Computed values

PBEsol gives a Pt dopant on a Zn site (Pt_Zn) in orthorhombic zinc metasilicate in Ibam (1 in 8) a lattice parameter along the a axis of 9.711 Å, a b lattice parameter of 10.03 Å, a c lattice constant of 5.522 Å, an average bond length at the dopant site (4 nearest neighbors) of 2.044 Å and a relative variation of the volume per atom of -4.012 %.
HSE06 predicts that a Cu dopant on a Mg site (Cu_Mg) in tetragonal ordered Mg0.5Zn0.5S in P-4m2 (1 in 8) has a calculated largest gap near E_F of 2.358 eV, a net spin magnetization integrated over the cell of 1 Bohr magnetons and a largest single-site spin moment (m_max) of 0.554 Bohr magnetons.
PBEsol predicts that a (101) slab of tetragonal Pd3Al in I4/mcm (6.7 Å film) has a DOS near E_F (about ±0.2 eV) of 0.543 states/eV per atom.
N12 gives Sr4PdAu3 in Pmm2 a DOS near E_F (about ±0.4 eV) of 0.510 states/eV per atom.
PET-OMat-S (machine-learned potential) predicts that a (101) slab of tetragonal Ti4CoSn in P4/mcc (4.0 Å film) has a surface formation energy of 1.40 J/m².
HSE06 predicts that a Rb dopant on a Ba site (Rb_Ba) (6-fold site) in monoclinic Ba3MoO6 in P2_1/c (1 in 12) has a calculated largest gap near E_F of 1.933 eV, a calculated energy gap between occupied and unoccupied states of 0.992 eV, a net spin magnetization integrated over the cell of 1 Bohr magnetons and a largest single-site spin moment (m_max) of 0.411 Bohr magnetons.
r2SCAN predicts that the neutral B vacancy (V_B) (site 1 of 2) in orthorhombic ordered Ta0.5Nb0.5FeB in Amm2 (30-atom cell) has an average displacement of first-nearest-neighbor atoms away from the defect site of 0.064 Å and a largest displacement magnitude among host-lattice atoms of 0.064 Å.
PBEsol predicts that neutral antisite Y on the Mg sublattice (Y_Mg) (next to 10 Mg and 2 Y) in hexagonal Mg14YSn in P-6m2 (32-atom cell) has a DOS near E_F (about ±0.4 eV) of 0.567 states/eV per atom.